First-principles data

YN (P6₃/mmc), relaxed from P63/mmc | PBEsol (remark: doubtful: it includes the strain energy of another functional's geometry) | energy difference ΔE vs. the rock salt (B1) structure: 125.6 meV per atom